bare W(110) against amorphous Si$_3$N$_4$ having 4.3 NH$_2$ and 4.3 NH sites per nm², initial uptake of tricarbonyl(cycloheptatriene)molybdenum after the inhibitor acetic acid (100 Pa; a full layer wherever it stays), precursor partial pressure 10 Pa | transition-state theory on rev-vdW-DF2//r2SCAN+rVV10 (no better than guessing on published processes) (remark: this method missed its lab check on sticking probabilities; first steps on ideal surfaces, not a film's selectivity; one patch of a glass that a learned potential made; the slab has a lower form; this approach missed its lab check on selectivity; uptake on Si3N4 is rough; uptake on W(110) is rough) | log10 of the uptake rate on W(110) over that on Si3N4 (150 °C): -3.8 | log10 of the uptake rate on W(110) over that on Si3N4 (250 °C): -3.8 | log10 of the uptake rate on W(110) over that on Si3N4 (350 °C): -3.8